Calculated properties

Within r2SCAN, LiNb2O5 (space group Cmcm) is found to have a % change in a per 1% change in cell volume of 0.13, a per cent change in b-axis length for a unit-cell volume change of 1 per cent of 0.44 and a Δc/c_0 in percent at a ΔV/V_0 of 1% of 0.43.